Computed values

Compound & Symmetry & Case & Method & Remark & ω_max(Γ) [cm⁻¹] \\
\hline
C10H2I2O2S2 & P21/c & at 6 GPa & CHGNet 0.3.0+D3(BJ) (machine-learned potential) & without LO-TO splitting & 3209 \\
CrMn8Ta6V & I4/mmm, #139 & - & PET-OMat-S (machine-learned potential) & without LO-TO splitting & 316 \\